HgInPSe (R3m)
functional: PBEsol
elastic modulus C44: 19.01 GPa
ν_VRH: 0.331
longitudinal sound velocity vl (polycrystalline): 3.672 km s⁻¹
polycrystalline transverse sound velocity: 1.846 km s⁻¹
Debye temperature derived from elastic moduli: 205.5 K